the gas-phase reaction TaO(NEt2)3 → TaO(NEt2)2 + NEt2 / a collision-limit estimate on r2SCAN-D4//PBE0-D3(BJ) (remark: not checked against measurements) / log10 of an upper bound on the high-pressure rate constant in s⁻¹ (200 °C) -18.1 / log10 of an upper bound on the high-pressure rate constant in s⁻¹ (300 °C) -11.3 / log10 of an upper bound on the high-pressure rate constant in s⁻¹ (400 °C) -6.5